First-principles data

At the optB88-vdW//rev-vdW-DF2 level, an adlayer of CH3CH(CH2)CH3 on Al/Cu-terminated θ-CuAl2(101) (cell cross-section 1.41 nm^2) (remark: not checked against measurements) shows a mean formation energy per adsorbate (0.7 per nm², against CH4(g) and H2(g)) of 1.95 eV, a mean formation energy per adsorbate (1.4 per nm², against CH4(g) and H2(g)) of 1.92 eV, a mean formation energy per adsorbate (2.1 per nm², against CH4(g) and H2(g)) of 1.90 eV, a mean formation energy per adsorbate (2.8 per nm², against CH4(g) and H2(g)) of 1.88 eV, a mean formation energy per adsorbate (3.6 per nm², against CH4(g) and H2(g)) of 1.86 eV and a mean formation energy per adsorbate (4.3 per nm², against CH4(g) and H2(g)) of 1.86 eV.
According to optB88-vdW//rev-vdW-DF2, NiAl(100)-Al surface carrying an atomic O adlayer (cell cross-section 1.0 nm^2) (remark: not checked against measurements; the surface itself rearranges; lies above a mixture of thinner and denser layers in rev-vdW-DF2; may be far too high, as forms that rebuild the surface were set aside) has a mean formation energy per adsorbate (9.0 per nm², against O2(g)) of -4.73 eV and a mean formation energy per adsorbate (10.0 per nm², against O2(g)) of -4.64 eV.
At the r2SCAN+rVV10//rev-vdW-DF2 level, Cl adatom overlayer on Rh(100) (cell cross-section 1.16 nm^2) shows a mean formation energy per adsorbate (0.9 per nm², against Cl2(g)) of -2.77 eV, a mean formation energy per adsorbate (3.4 per nm², against Cl2(g)) of -2.74 eV, a mean formation energy per adsorbate (5.2 per nm², against Cl2(g)) of -2.60 eV, a mean formation energy per adsorbate (6.9 per nm², against Cl2(g)) of -2.45 eV, a mean formation energy per adsorbate (7.7 per nm², against Cl2(g)) of -2.33 eV and a mean formation energy per adsorbate (8.6 per nm², against Cl2(g)) of -2.24 eV.
According to RPBE//rev-vdW-DF2, an adlayer of ZrCp on Al-terminated D023-ZrAl3(110) (cell cross-section 2.45 nm^2) (remark: not checked against measurements) has a mean formation energy per adsorbate (3.7 per nm², against Zr(s), CH4(g) and H2(g)) of 5.30 eV and a mean formation energy per adsorbate (4.1 per nm², against Zr(s), CH4(g) and H2(g)) of 5.59 eV.